NH2/NH-terminated β-Si3N4(0001) (6.0 and 6.0 nm⁻², respectively), etch step (*N)2(*NH)SiF + HF(g) + NH3(g) → (*N)(*NH)SiF2 + *NH + NH3(g) (HF breaking the Si-N back bond (to *N), with NH3 as the proton's relay), A = 1.50 nm² per surface cell by rev-vdW-DF2//r2SCAN+rVV10 (remark: r2SCAN+rVV10 missed its lab check on barriers; a better way to the gas may need less; a higher saddle may lie on the way; the saddle covers only a later part of the step) => overall barrier (largest rise from any state to a later one, desorption included) 1.40 eV
(101) α-cristobalite SiO2 bearing 4.9 Si-H bonds per nm², etch step (*O)3SiH + HF(g) + H2O(g) → (*O)2SiHF + *OH + H2O(g) (HF breaking the Si-O back bond, with H2O as the proton's relay), 1.63 nm² slab model by HSE06-D3(BJ)//r2SCAN+rVV10 (remark: r2SCAN+rVV10 missed its lab check on barriers; a better way to the gas may need less) => overall barrier (largest rise from any state to a later one, desorption included) 0.95 eV